| crystal | method | barrier height for electrons going from Al0.75Ga0.25As0.375Sb0.625 to GaAs0.3125Sb0.6875 [eV] | barrier height for holes going from Al0.75Ga0.25As0.375Sb0.625 to GaAs0.3125Sb0.6875 [eV] | computed bandgap of Al0.75Ga0.25As0.375Sb0.625 [eV] | computed bandgap of GaAs0.3125Sb0.6875 [eV] |
|---|---|---|---|---|---|
| Al0.75Ga0.25As0.375Sb0.625/GaAs0.3125Sb0.6875 on InP(001) | HSE06 with spin–orbit coupling | -0.354 | -0.403 | 1.409 | 0.652 |